DFT results

calcium chloride hydroxide [P6₃mc, No. 186] was studied in r²SCAN+rVV10, where its ρ equals 2.46 g/cc, its energy above the convex hull of competing phases equals -65 meV/atom and its E_coh per atom equals 4.58 eV/atom.